- low-density amorphous InGaZnO4 (5.24 g/cm³), O atom (bonded to 2 Ga and 1 Zn; 2.99 Å from the defect) at an O vacancy (charge +2; the missing O was bonded to 1 In, 1 Ga and 1 Zn; nearest metals Zn at 2.2 Å, Ga at 3.0 Å, Zn at 3.4 Å, In at 3.4 Å and Zn at 3.4 Å): HSE06 on r²SCAN geometries (remark: such values missed their lab check; a learned potential made the glass; the structure isn't a minimum in HSE06; includes a lasting rearrangement of the glass) ¹⁷O quadrupole coupling constant (C_Q) 6.50 MHz